DFT results

formula & space group & system & functional & remark & result \\
\hline
KNaAl2Si2 & P4mm & neutral Na vacancy, 48-atom cell, from the pure elements & AM05 & doubtful: it includes the strain energy of another functional's geometry & E$_{form}$ 0.71 eV \\
MnFeTi$_3$O$_8$ & Cm, no. 8 & - & r2SCAN meta-GGA & not the ground state & Fe–neighbour distance averaged over the 5 closest atoms 2.151 Å; Mn–neighbour distance averaged over the 5 closest atoms 2.180 Å \\
(100)-oriented CrAsTe surface & Pca2$_1$, no. 29 & 12.6 Å film & HSE06 hybrid DFT & - & theoretical band-gap energy 0.57 eV \\
(110)-oriented Ta$_2$VFe surface & Fm$\bar{3}$m, no. 225 & 8.7 Å film & r2SCAN meta-GGA & - & density of states within about 0.2 eV of the Fermi energy 1.134 states/eV per atom \\